Simulation summary

r²SCAN+rVV10 gives Bi-site W (next to 3 S) in sulphotsumoite (Bi3Te2S) (doped with 16.7% tungsten) a lattice parameter a of 4.212 Å, a c-axis lattice parameter of 23.89 Å, a doped-site bond distance d_avg, averaged over the 3 nearest neighbours of 2.601 Å and a relative variation of the volume per atom of -4.980 %.
r²SCAN predicts that TiTaB3 in Cmcm has a lattice parameter a of 3.258 Å, a cell parameter along the b axis of 19.20 Å and a c-axis lattice parameter of 3.077 Å.
r²SCAN predicts that AlB5N6 in C2 has a lattice parameter a of 8.345 Å, a cell parameter along the b axis of 3.755 Å and a c-axis lattice parameter of 5.300 Å.
r²SCAN gives Pd-site Pt (site 2 of 4) in V2Pd9Ni in P4/mmm (on 1 of 36 sublattice sites) a lattice parameter a of 3.858 Å, a c-axis lattice parameter of 11.62 Å, a doped-site bond distance d_avg, averaged over the 12 nearest neighbours of 2.746 Å and a relative variation of the volume per atom of 0.023 %.
r²SCAN predicts that MgSc2HfN4 in P2/m has a lattice parameter a of 5.463 Å, a cell parameter along the b axis of 3.182 Å and a c-axis lattice parameter of 5.479 Å.
r²SCAN predicts that Ba3TiFe2O9 in P-3m1 has a lattice parameter a of 5.601 Å and a c-axis lattice parameter of 6.855 Å.
r²SCAN predicts that Al-site Si (6-fold site) in Cu2Al3 in P-3m1 (on 1 of 18 sublattice sites) has a lattice parameter a of 4.091 Å, a c-axis lattice parameter of 5.002 Å, a doped-site bond distance d_avg, averaged over the 6 nearest neighbours of 2.457 Å and a relative variation of the volume per atom of -0.261 %.
r²SCAN predicts that Rb2AgBr3Cl in Amm2 has a lattice parameter a of 4.436 Å, a cell parameter along the b axis of 10.54 Å and a c-axis lattice parameter of 10.98 Å.